Calculated properties

Within r²SCAN, monoclinic Sc4Ni3Cu2 (C2/m) is found to have a plasma frequency ωp of 3.67 eV, a √⟨v_F²⟩ of 3.37 ×10⁵ m/s, a figure of merit ρ0λ of 13.4 ×10⁻¹⁶ Ω m², a min. plasma freq. of 3.23 eV, a ħω_p (max) of 3.95 eV and a ρ × λ (best axis) of 11.4 ×10⁻¹⁶ Ω m².
Within r²SCAN, orthorhombic ScNi (Cmcm) is found to have a plasma frequency ωp of 4.58 eV, a √⟨v_F²⟩ of 4.25 ×10⁵ m/s, a figure of merit ρ0λ of 10.5 ×10⁻¹⁶ Ω m², a min. plasma freq. of 3.09 eV, a ħω_p (max) of 5.72 eV and a ρ × λ (best axis) of 7.19 ×10⁻¹⁶ Ω m².
Within r2SCAN+rVV10, orthorhombic Ba3Au4Bi4 (Immm) is found to have a plasma frequency ωp of 2.07 eV, a √⟨v_F²⟩ of 4.92 ×10⁵ m/s, a figure of merit ρ0λ of 60.1 ×10⁻¹⁶ Ω m², a min. plasma freq. of 1.26 eV, a ħω_p (max) of 2.49 eV and a ρ × λ (best axis) of 42.3 ×10⁻¹⁶ Ω m².
monoclinic Fe2RhPt6 (C2/m) was studied in r²SCAN, where its plasma frequency ωp equals 4.16 eV, its √⟨v_F²⟩ equals 3.64 ×10⁵ m/s, its figure of merit ρ0λ equals 12.4 ×10⁻¹⁶ Ω m², its min. plasma freq. equals 3.85 eV, its ħω_p (max) equals 4.41 eV and its ρ × λ (best axis) equals 10.6 ×10⁻¹⁶ Ω m².
trigonal Hg5TeSe4 (P3m1) was studied in r2SCAN+rVV10, where its plasma frequency ωp equals 0.40 eV, its √⟨v_F²⟩ equals 2.30 ×10⁵ m/s, its figure of merit ρ0λ equals 871 ×10⁻¹⁶ Ω m², its min. plasma freq. equals 0.23 eV, its ħω_p (max) equals 0.46 eV and its ρ × λ (best axis) equals 635 ×10⁻¹⁶ Ω m².
Within r²SCAN, tetragonal ScPSe (P4/nmm) is found to have a plasma frequency ωp of 4.53 eV, a √⟨v_F²⟩ of 6.35 ×10⁵ m/s, a figure of merit ρ0λ of 21.6 ×10⁻¹⁶ Ω m², a min. plasma freq. of 1.24 eV, a ħω_p (max) of 5.48 eV and a ρ × λ (best axis) of 15.5 ×10⁻¹⁶ Ω m².
Within r²SCAN, tetragonal Ta3Au2 (I4/mmm) is found to have a plasma frequency ωp of 4.13 eV, a √⟨v_F²⟩ of 4.23 ×10⁵ m/s, a figure of merit ρ0λ of 13.0 ×10⁻¹⁶ Ω m², a min. plasma freq. of 3.14 eV, a ħω_p (max) of 4.55 eV and a ρ × λ (best axis) of 10.9 ×10⁻¹⁶ Ω m².
trigonal Cs3NaMn2I9 (P-3m1) was studied in r2SCAN+U+rVV10, where its plasma frequency ωp equals 0.84 eV, its √⟨v_F²⟩ equals 2.31 ×10⁵ m/s, its figure of merit ρ0λ equals 176 ×10⁻¹⁶ Ω m², its min. plasma freq. equals 0.64 eV, its ħω_p (max) equals 0.93 eV and its ρ × λ (best axis) equals 149 ×10⁻¹⁶ Ω m².
tetragonal Ir2TiSn (I4/mmm) was studied in r²SCAN, where its plasma frequency ωp equals 2.79 eV, its √⟨v_F²⟩ equals 6.06 ×10⁵ m/s, its figure of merit ρ0λ equals 41.4 ×10⁻¹⁶ Ω m², its min. plasma freq. equals 1.89 eV, its ħω_p (max) equals 4.02 eV and its ρ × λ (best axis) equals 21.3 ×10⁻¹⁶ Ω m².
tetragonal Mg6CuIn (I4/mmm) was studied in r²SCAN, where its plasma frequency ωp equals 7.32 eV, its √⟨v_F²⟩ equals 11.0 ×10⁵ m/s, its figure of merit ρ0λ equals 10.4 ×10⁻¹⁶ Ω m², its min. plasma freq. equals 7.28 eV, its ħω_p (max) equals 7.41 eV and its ρ × λ (best axis) equals 10.1 ×10⁻¹⁶ Ω m².
hexagonal Ca6PtAs2 (P-62m) was studied in r2SCAN+rVV10, where its plasma frequency ωp equals 1.57 eV, its √⟨v_F²⟩ equals 2.38 ×10⁵ m/s, its figure of merit ρ0λ equals 58.5 ×10⁻¹⁶ Ω m², its min. plasma freq. equals 0.78 eV, its ħω_p (max) equals 2.48 eV and its ρ × λ (best axis) equals 27.8 ×10⁻¹⁶ Ω m².
monoclinic Ba2Sr3Au2 (C2/m) was studied in r²SCAN, where its plasma frequency ωp equals 2.15 eV, its √⟨v_F²⟩ equals 3.21 ×10⁵ m/s, its figure of merit ρ0λ equals 36.5 ×10⁻¹⁶ Ω m², its min. plasma freq. equals 1.99 eV, its ħω_p (max) equals 2.25 eV and its ρ × λ (best axis) equals 34.6 ×10⁻¹⁶ Ω m².